Calculated properties

LAK on r2SCAN geometries predicts that an O atom (of a hydroxyl; neighbours Ga at 1.96 Å (which has 4 O), Zn at 2.16 Å (4 O), Ga at 2.17 Å (5 O); H at 0.984 Å; 0.98 Å from the defect) at interstitial H (charge -1; as a hydroxyl; nearest metals Zn at 2.3 Å, Ga at 2.3 Å, Ga at 2.5 Å, Ga at 2.6 Å and Zn at 2.9 Å) in InGaZnO$_4$ with an amorphous structure (remark: such values missed their lab check; a learned potential made the glass; it may ionize in a larger cell; metals trap two of the electrons, and in HSE06 such forms are almost never as stable as charge +1; the sign means little, as η is near 1) has a nuclear quadrupole coupling constant C_Q of ¹⁷O of -4.60 MHz and a η$_Q$ of 0.78.